Simulation summary

monoclinic Ga₂O₃, Rh atom occupying a Ga lattice site, charge +1, spin 1/2, on the Ga site with 6 O at a mean 2.00 Å, about Cs symmetry, nucleus: Rh with 6 O at 1.93 to 2.03 Å, part of the defect and with the most spin / HSE (remark: transition-metal guests' couplings missed their lab check; the orbital term is left out, and may be large) / rhodium-103 principal hyperfine constant smallest in magnitude 10.3 MHz / intermediate-magnitude principal value of the ¹⁰³Rh hyperfine tensor 22.7 MHz / rhodium-103 principal hyperfine constant largest in magnitude 84.3 MHz / core-polarization contribution to the ¹⁰³Rh Fermi-contact hyperfine term 14.3 MHz